Calculated properties

crystal & space group & method & remark & result \\
\hline
BiY3Se6 & Pm, monoclinic & HSE06+D3(BJ) & doubtful & direction-averaged hole mass m_h (harmonic mean) 0.867 mₑ \\
BaCaSn3O8 & Cm, monoclinic & DFT (LDA) & - & direction-averaged hole mass m_h (harmonic mean) 2.659 mₑ \\
Tl2SnPbS3 & Cm & DFT (r2SCAN) & - & direction-averaged hole mass m_h (harmonic mean) 0.237 mₑ; Γ-point frequency of the computational cell's topmost phonon branch 260.4 cm⁻¹; mixing enthalpy with respect to C2/m Tl2Pb2S3 and C2/m Tl2Sn2S3 0.709 meV/atom \\
MgCd2HgSe4 & Pmm2, orthorhombic & PBEsol+U & doubtful & direction-averaged hole mass m_h (harmonic mean) 0.157 mₑ \\
Ca4ZnO5 & I4, tetragonal & vdW-DF3-opt1 & doubtful & direction-averaged hole mass m_h (harmonic mean) 2.173 mₑ \\
Ca2HfS4 & I4/mmm, tetragonal & optPBE-vdW & - & direction-averaged hole mass m_h (harmonic mean) 0.730 mₑ \\
K2PBr5 & C2 & rMS-RPBEl & doubtful & direction-averaged hole mass m_h (harmonic mean) 2.080 mₑ \\
YLuH4S4Cl2 & Pm, monoclinic & DFT (LDA) & doubtful & direction-averaged hole mass m_h (harmonic mean) 0.823 mₑ \\
Ca2TlIO6 & R3, rhombohedral & MS-PBEl & doubtful & direction-averaged hole mass m_h (harmonic mean) 4.557 mₑ \\
Rb2AuCl & P4/mmm, tetragonal & DFT (r2SCAN) & - & direction-averaged hole mass m_h (harmonic mean) 0.427 mₑ \\
RbNa2YCl6 & R3 & DFT (LDA) & - & direction-averaged hole mass m_h (harmonic mean) 2.529 mₑ \\
YSbV2O8 & I-4m2, tetragonal & DFT (LDA) & - & direction-averaged hole mass m_h (harmonic mean) 1.320 mₑ \\
MgGa2HfO6 & R3, rhombohedral & EV93 & doubtful & direction-averaged hole mass m_h (harmonic mean) 2.371 mₑ \\
Mg4Cd2Te3S3 & P1, triclinic & DFT (LDA) & - & direction-averaged hole mass m_h (harmonic mean) 0.454 mₑ \\
Ba3SrZn4O8 & Pm & DFT (r2SCAN) & doubtful & direction-averaged hole mass m_h (harmonic mean) 1.733 mₑ \\
Mg2SeBr2 & P-3m1, trigonal & r2SCAN+D4 & - & direction-averaged hole mass m_h (harmonic mean) 0.564 mₑ \\
Cu2ZnIn2Se3S2 & Cm, monoclinic & DFT (r2SCAN) & doubtful: the gap is so narrow that the bands may be inverted & direction-averaged hole mass m_h (harmonic mean) 0.257 mₑ \\
LuBiV2O8 & I-4, tetragonal & AM05+U & doubtful & direction-averaged hole mass m_h (harmonic mean) 1.549 mₑ \\
YLuAt6 & Amm2 & rev-vdW-DF2 & - & direction-averaged hole mass m_h (harmonic mean) 0.936 mₑ \\
ZnCd4Se5 & R3m, rhombohedral & DFT-PBEsol & - & direction-averaged hole mass m_h (harmonic mean) 0.151 mₑ; shear modulus (VRH average) 16.84 GPa; Hill Young's modulus E_H 45.73 GPa; stiffness matrix element C11 79.11 GPa; stiffness matrix element C12 40.91 GPa \\
Sc4Ga3N7 & Immm, orthorhombic & DFT (r2SCAN) & - & direction-averaged hole mass m_h (harmonic mean) 0.479 mₑ \\
Pb4Sn2SeSTe4 & C2, monoclinic & optPBE-vdW & doubtful & direction-averaged hole mass m_h (harmonic mean) 0.110 mₑ \\
CsScSe2 & P-3m1, trigonal & DFT (r2SCAN) & - & direction-averaged hole mass m_h (harmonic mean) 0.426 mₑ \\
BaSr2O3 & Immm, orthorhombic & DFT (r2SCAN) & doubtful & direction-averaged hole mass m_h (harmonic mean) 0.958 mₑ \\